FeMo₃S₄ (space group P-1)
functional: r2SCAN
average second-order on-site IFC of Fe atoms: 87 N/m
average second-order on-site IFC of Mo atoms: 358 N/m
average second-order on-site IFC of S atoms: 166 N/m

NbBr4 (space group C2/m)
functional: r2SCAN+rVV10
average second-order on-site IFC of Nb atoms: 236 N/m
average second-order on-site IFC of Br atoms: 91 N/m

Cs2NaFeF6 (space group Fm-3m)
functional: r2SCAN+U
average second-order on-site IFC of Cs atoms: 55 N/m
average second-order on-site IFC of Na atoms: 36 N/m
average second-order on-site IFC of Fe atoms: 315 N/m
average second-order on-site IFC of F atoms: 85 N/m

YAg2InO4 (space group P-3m1)
functional: r2SCAN
average second-order on-site IFC of Ag atoms: 127 N/m
average second-order on-site IFC of Y atoms: 260 N/m
average second-order on-site IFC of In atoms: 224 N/m
average second-order on-site IFC of O atoms: 180 N/m

MgCdTe2 (space group Amm2)
functional: r2SCAN+rVV10
average second-order on-site IFC of Mg atoms: 77 N/m
average second-order on-site IFC of Cd atoms: 76 N/m
average second-order on-site IFC of Te atoms: 91 N/m

CaVF5 (space group C2/c)
functional: r2SCAN+U
average second-order on-site IFC of Ca atoms: 142 N/m
average second-order on-site IFC of V atoms: 420 N/m
average second-order on-site IFC of F atoms: 122 N/m

Gd₂MoO₆ (space group I4₁/acd)
functional: r2SCAN
average second-order on-site IFC of Gd atoms: 214 N/m
average second-order on-site IFC of Mo atoms: 851 N/m
average second-order on-site IFC of O atoms: 219 N/m

Ag₂SiTe₃ (space group Cmc2₁)
functional: r2SCAN+rVV10
average second-order on-site IFC of Ag atoms: 52 N/m
average second-order on-site IFC of Si atoms: 167 N/m
average second-order on-site IFC of Te atoms: 118 N/m

Ca₂MgSbAs (space group Cmc2₁)
functional: r2SCAN+rVV10
average second-order on-site IFC of Ca atoms: 67 N/m
average second-order on-site IFC of Mg atoms: 87 N/m
average second-order on-site IFC of Sb atoms: 94 N/m
average second-order on-site IFC of As atoms: 97 N/m

Cs₆InAs₃ (space group P2₁/m)
functional: r2SCAN+rVV10
average second-order on-site IFC of Cs atoms: 29 N/m
average second-order on-site IFC of In atoms: 109 N/m
average second-order on-site IFC of As atoms: 59 N/m

FeNbS₅ (space group P2₁/m)
functional: r2SCAN+rVV10
average second-order on-site IFC of Fe atoms: 111 N/m
average second-order on-site IFC of Nb atoms: 304 N/m
average second-order on-site IFC of S atoms: 146 N/m

AcSI (space group R-3m)
functional: r2SCAN+rVV10
average second-order on-site IFC of Ac atoms: 122 N/m
average second-order on-site IFC of S atoms: 102 N/m
average second-order on-site IFC of I atoms: 40 N/m

Ba4RhSbO8 (space group Cmmm)
functional: r2SCAN
average second-order on-site IFC of Ba atoms: 114 N/m
average second-order on-site IFC of Rh atoms: 374 N/m
average second-order on-site IFC of Sb atoms: 555 N/m
average second-order on-site IFC of O atoms: 150 N/m

Mg4V2O9 (space group P-3c1)
functional: r2SCAN
average second-order on-site IFC of Mg atoms: 171 N/m
average second-order on-site IFC of V atoms: 473 N/m
average second-order on-site IFC of O atoms: 227 N/m

Bi₂FeTiO₆ (space group P1)
functional: r2SCAN+U
average second-order on-site IFC of Bi atoms: 177 N/m
average second-order on-site IFC of Fe atoms: 152 N/m
average second-order on-site IFC of Ti atoms: 334 N/m
average second-order on-site IFC of O atoms: 154 N/m

iron mercury thiocyanate (space group I-4)
functional: r2SCAN
average second-order on-site IFC of Hg atoms: 67 N/m
average second-order on-site IFC of Fe atoms: 201 N/m
average second-order on-site IFC of C atoms: 760 N/m
average second-order on-site IFC of N atoms: 631 N/m
average second-order on-site IFC of S atoms: 219 N/m

1T-tantalum carbosulfide
functional: r2SCAN+rVV10
average second-order on-site IFC of Ta atoms: 257 N/m
average second-order on-site IFC of C atoms: 256 N/m
average second-order on-site IFC of S atoms: 183 N/m

Sr₃MnN₃ (space group P6₃/m)
functional: r2SCAN
average second-order on-site IFC of Sr atoms: 91 N/m
average second-order on-site IFC of Mn atoms: 347 N/m
average second-order on-site IFC of N atoms: 135 N/m

Pd₂Al (space group Pnma)
functional: r2SCAN
average second-order on-site IFC of Pd atoms: 137 N/m
average second-order on-site IFC of Al atoms: 112 N/m

CsAu3Se2 (space group P-3m1)
functional: r2SCAN+rVV10
average second-order on-site IFC of Cs atoms: 23 N/m
average second-order on-site IFC of Au atoms: 103 N/m
average second-order on-site IFC of Se atoms: 148 N/m

SrGaGeH (space group P3m1)
functional: r2SCAN
average second-order on-site IFC of Sr atoms: 71 N/m
average second-order on-site IFC of Ga atoms: 143 N/m
average second-order on-site IFC of Ge atoms: 128 N/m
average second-order on-site IFC of H atoms: 60 N/m

chlorosodalite (Na₄Al₃Si₃O₁₂Cl)
functional: r2SCAN
average second-order on-site IFC of Na atoms: 49 N/m
average second-order on-site IFC of Al atoms: 490 N/m
average second-order on-site IFC of Si atoms: 776 N/m
average second-order on-site IFC of O atoms: 348 N/m
average second-order on-site IFC of Cl atoms: 36 N/m

iron trigallide (space group P4₂/mnm)
functional: r2SCAN
average second-order on-site IFC of Fe atoms: 261 N/m
average second-order on-site IFC of Ga atoms: 124 N/m

Bi₂GeS₄ (space group Pnma)
functional: r2SCAN+rVV10
average second-order on-site IFC of Bi atoms: 99 N/m
average second-order on-site IFC of Ge atoms: 73 N/m
average second-order on-site IFC of S atoms: 85 N/m

potassium tetrachlorogallate (space group Pnna)
functional: r2SCAN+rVV10
average second-order on-site IFC of K atoms: 30 N/m
average second-order on-site IFC of Ga atoms: 242 N/m
average second-order on-site IFC of Cl atoms: 86 N/m

IrTe₆I₃ (space group R-3c)
functional: r2SCAN+rVV10
average second-order on-site IFC of Ir atoms: 249 N/m
average second-order on-site IFC of Te atoms: 116 N/m
average second-order on-site IFC of I atoms: 43 N/m

Zn₂AlAsO₆ (space group C2/c)
functional: r2SCAN
average second-order on-site IFC of Zn atoms: 189 N/m
average second-order on-site IFC of Al atoms: 320 N/m
average second-order on-site IFC of As atoms: 580 N/m
average second-order on-site IFC of O atoms: 274 N/m

TaW (space group Imma)
functional: r2SCAN
average second-order on-site IFC of Ta atoms: 252 N/m
average second-order on-site IFC of W atoms: 272 N/m

O'3-sodium manganese dioxide
functional: r2SCAN+U
average second-order on-site IFC of Na atoms: 75 N/m
average second-order on-site IFC of Mn atoms: 320 N/m
average second-order on-site IFC of O atoms: 189 N/m

Mn2Ga2S5 (space group P-3m1)
functional: r2SCAN+rVV10
average second-order on-site IFC of Mn atoms: 77 N/m
average second-order on-site IFC of Ga atoms: 179 N/m
average second-order on-site IFC of S atoms: 132 N/m

Li₅Pt₂H₉ (space group I4/mcm)
functional: r2SCAN
average second-order on-site IFC of Li atoms: 36 N/m
average second-order on-site IFC of Pt atoms: 377 N/m
average second-order on-site IFC of H atoms: 91 N/m

MnTa2O6 (space group P42/mnm)
functional: r2SCAN+U
average second-order on-site IFC of Mn atoms: 136 N/m
average second-order on-site IFC of Ta atoms: 447 N/m
average second-order on-site IFC of O atoms: 222 N/m